delta-tungsten carbide, (0001)-plane biaxial strain: -3% by DFT (PBE) (remark: without LO-TO splitting) => ω_max(Γ) 646 cm⁻¹